Ta<sub>3</sub>Zr<sub>2</sub>N<sub>5</sub> (R-3m, rhombohedral) by MACE-MPA-0 (machine-learned potential) => volume per atom 11.4 Å³/atom